DFT results

TaWSe4 (space group P-6m2); LDA; density of states N(E) averaged over approximately EF ± 0.4 eV 0.366 states/eV per atom
Sr2TiRuO6 (space group P4/mmm), N substituting for O (next to 2 Ru), 1 in 24; LDA (remark: doubtful: the average over energy may be far from the value at the Fermi level itself, and can even change the other way); density of states N(E) averaged over approximately EF ± 0.4 eV 0.294 states/eV per atom
NbSSe (space group P-6m2); GFN1-xTB (tight binding); density of states N(E) averaged over approximately EF ± 0.4 eV 1.046 states/eV per atom
Hf3Zr2C5 (space group R-3m), P substituting for C (next to 6 Zr), x_P = 20%; LDA; density of states N(E) averaged over approximately EF ± 0.4 eV 0.180 states/eV per atom
BaSrPt2As2 (space group P-3m1), neutral Ba antisite on the Sr site, cell size N_atoms = 24; LDA (remark: doubtful); density of states N(E) averaged over approximately EF ± 0.4 eV 0.518 states/eV per atom
CSi3 (space group Pm), In substituting for Si (site 9 of 9), substitution level 1/18; optB86b-vdW; density of states N(E) averaged over approximately EF ± 0.4 eV 0.110 states/eV per atom
Fe2O3 (space group R-3c), neutral Fe vacancy, 40-atom cell; GGA-PBEsol; density of states N(E) averaged over approximately EF ± 0.4 eV 0.736 states/eV per atom; spin polarisation of the electronic states near the Fermi level -72.81 %; net magnetic moment of the simulation cell (spin only) 18 Bohr magnetons; maximum spin magnetic moment on a single atom 1.141 Bohr magnetons
HfWO5 (space group Pm), N substituting for O (site 2 of 5), x_N = 20%; SCAN (remark: doubtful); density of states N(E) averaged over approximately EF ± 0.4 eV 0.554 states/eV per atom
Li2F (space group P-3m1), B substituting for F, 1 in 9; PBE+D3(BJ); density of states N(E) averaged over approximately EF ± 0.4 eV 0.153 states/eV per atom
Ti2AlN (space group P6_3/mmc), neutral H at an interstitial site, cell size N_atoms = 32; LDA; density of states N(E) averaged over approximately EF ± 0.4 eV 0.438 states/eV per atom
TaNbVN3 (space group Amm2); r²SCAN; density of states N(E) averaged over approximately EF ± 0.4 eV 0.127 states/eV per atom
LaPd2Si2 (space group I4/mmm), Al substituting for Si, 25% Al-doped, under +1.5% (001) epitaxial strain; LDA; density of states N(E) averaged over approximately EF ± 0.4 eV 0.578 states/eV per atom
K3Zn2HgSb3 (space group R32); GGA-PBE; density of states N(E) averaged over approximately EF ± 0.4 eV 0.046 states/eV per atom; mixing enthalpy with respect to P-6m2 KHgSb and P-6m2 KZnSb 3.604 meV per atom
Cu (space group Fm-3m); WC; density of states N(E) averaged over approximately EF ± 0.4 eV 0.328 states/eV per atom; directionally averaged bare plasma frequency 8.997 eV; direction-averaged ρλ 6.775 10⁻¹⁶ Ω m²; vs lab value: plasma energy 9.04 eV (unscreened Drude value)
Si5C3Ge2 (space group Cm); r2SCAN+D3(BJ); density of states N(E) averaged over approximately EF ± 0.4 eV 0.097 states/eV per atom
Ti5Ge3 (space group P6_3/mcm), Mg substituting for Ti (8-fold site), substitution level 1/20; GGA-PBEsol; density of states N(E) averaged over approximately EF ± 0.4 eV 0.752 states/eV per atom
Zr3Ti10Mo2N15 (space group C2/m), far pair; r2SCAN+SOC; density of states N(E) averaged over approximately EF ± 0.4 eV 0.376 states/eV per atom
GeCSi6 (space group Pm); revTPSS; density of states N(E) averaged over approximately EF ± 0.4 eV 0.101 states/eV per atom
TiHf2NbO8 (space group Pmmm); LDA; density of states N(E) averaged over approximately EF ± 0.4 eV 0.314 states/eV per atom
CoB (space group Pnma), Fe substituting for Co, x_Fe = 25%; GGA-PBE; density of states N(E) averaged over approximately EF ± 0.4 eV 0.545 states/eV per atom; spin polarisation of the electronic states near the Fermi level -31.39 %; net magnetic moment of the simulation cell (spin only) 0.901 Bohr magnetons; maximum spin magnetic moment on a single atom 0.905 Bohr magnetons
NbWIr2O8 (space group Cmmm); optB88-vdW; density of states N(E) averaged over approximately EF ± 0.4 eV 0.319 states/eV per atom
NbW2MoSe8 (space group Pmm2); r2SCAN+rVV10; density of states N(E) averaged over approximately EF ± 0.4 eV 0.235 states/eV per atom
alpha-MnS (space group Fm-3m); GGA-PBE (remark: not the ground state); density of states N(E) averaged over approximately EF ± 0.4 eV 0.539 states/eV per atom; spin polarisation of the electronic states near the Fermi level -5.24 %; maximum spin magnetic moment on a single atom 4.026 Bohr magnetons; vs lab value: ordered moment 5 μB (α, for Mn, low temperature, neutron diffraction)
TiTaC2 (space group R-3m); GGA-PBE; density of states N(E) averaged over approximately EF ± 0.4 eV 0.299 states/eV per atom
Ga4Al2N5P (space group P3m1), Zn substituting for Al (next to 4 N), substitution level 1/8; LDA; density of states N(E) averaged over approximately EF ± 0.4 eV 0.043 states/eV per atom
PtPdNi2Si4 (space group Pm); r2SCAN+rVV10; density of states N(E) averaged over approximately EF ± 0.4 eV 0.283 states/eV per atom
Li3Ga2 (space group R-3m); GGA-PBE; density of states N(E) averaged over approximately EF ± 0.4 eV 0.178 states/eV per atom
C14 ZrAl2 (space group P63/mmc); GGA-PBE; density of states N(E) averaged over approximately EF ± 0.4 eV 0.373 states/eV per atom
ScTaInC (space group P-6m2), neutral Sc-site vacancy, cell size N_atoms = 32; GGA-PBEsol; density of states N(E) averaged over approximately EF ± 0.4 eV 0.438 states/eV per atom
ZrSiO (space group P4/nmm), neutral O-site vacancy, cell size N_atoms = 24; optB88-vdW; density of states N(E) averaged over approximately EF ± 0.4 eV 0.234 states/eV per atom
TaNbN (space group P31m), O substituting for N (site 1 of 2), substitution level 1/9; GGA-PBEsol; density of states N(E) averaged over approximately EF ± 0.4 eV 0.455 states/eV per atom
FeCoNi2B4 (space group Pm), Mn substituting for Fe, substitution level 1/4; r²SCAN; density of states N(E) averaged over approximately EF ± 0.4 eV 0.395 states/eV per atom